First-principles data

film of MoO<sub>3</sub>(100) on Cu<sub>3</sub>VSe<sub>4</sub>(110); r2SCAN+rVV10; work of separation: 0.536 J/m²; shortest distance across: 1.84 Å; interface dipole: 1.84 eV
HfC/InGaAs<sub>2</sub>(001); r2SCAN; interface energy: 0.604 J/m²
Sb on Si(001); r2SCAN with HSE06 band edges; electron barrier: 0.231 eV; hole barrier: 0.888 eV [experimental value: Sb on Si: Schottky barrier for electrons 0.3 eV (100 to 200 K, n-type, polycrystalline contact, (111) and (100) faces, C-V), Schottky barrier for holes 0.19 eV (single crystal, (100) face, p-type Si, Sb thickness in monolayer regime, synchrotron core-level spectroscopy)]
MoGe<sub>2</sub>(101)/AlInN<sub>2</sub>(010) [wurtzite (10-10)] Schottky contact; r2SCAN+rVV10 with HSE06 band edges (remark: this method failed a lab check: a barrier's change between two metals on one substrate); electron barrier: 0.761 eV; hole barrier: 1.75 eV
monoclinic yttrium iron carbide Y<sub>2</sub>Fe<sub>2</sub>C<sub>3</sub> (space group C2/m); r2SCAN; work of adhesion to Al(111) by r2SCAN: 1.64 J/m²; energy of the interface with Al(111) by r2SCAN: 0.70 J/m²; wetting ratio with Al(111) by r2SCAN: 0.871
film of InSiTe<sub>3</sub>(0001) on Ba<sub>4</sub>Sb<sub>2</sub>O(001); r2SCAN+rVV10; work of separation: 0.487 J/m²; shortest distance across: 3.53 Å; interface dipole: 1.19 eV
Pnma PdSi(101) on C2/m Zn2V2O7(111); r2SCAN+rVV10 with HSE06 band edges (remark: this method failed a lab check: a barrier's change between two metals on one substrate); electron barrier: 0.362 eV; hole barrier: 3.09 eV
monoclinic barium tin sulfide BaSnS<sub>3</sub> (space group P2<sub>1</sub>/c); HSE06; calculated least direct gap: 3.19 eV; calculated band gap with spin-orbit coupling: 3.13 eV
P63/mmc MoS2(0001) on R-3m RbSmSe2(0001); r2SCAN+rVV10; work of separation: 0.304 J/m²; shortest distance across: 3.38 Å; interface dipole: 2.80 eV
a-Nb<sub>0.7</sub>Ga<sub>0.3</sub>O<sub>2.2</sub>/GaN heterojunction; r2SCAN with hybrid band edges (remark: a learned potential made the glass; this method failed a lab check: barrier for electrons); electron barrier: 1.15 eV
PbSb<sub>2</sub>O<sub>6</sub>(11-20) on Si(110), lattice match 2; r2SCAN+rVV10 with HSE06 band edges; valence offset (film less substrate): -2.07 eV; conduction offset (film less substrate): 0.0307 eV
BP(110) on CuInSe<sub>2</sub>(110); r2SCAN+rVV10 with HSE06 band edges; valence offset (film less substrate): -0.483 eV; conduction offset (film less substrate): 0.725 eV
P42/mnm TiO2(110) on P-3m1 SnSe2(0001); r2SCAN+rVV10 with HSE06 band edges; valence offset (film less substrate): -1.78 eV; conduction offset (film less substrate): 0.330 eV
trigonal NiGeTeO<sub>6</sub> (0001) (space group P-31c); r2SCAN+U (remark: may be polar); surface energy: 2.1 J/m²
tetra-auricupride (AuCu), (110) surface plane; r2SCAN; surface energy: 1.3 J/m²
a-Si<sub>2</sub>Y<sub>2</sub>O<sub>7</sub>/4H-SiC heterojunction; r2SCAN (remark: a learned potential made the glass); insulator density: 3.71 g/cm³; insulator's optical permittivity: 2.92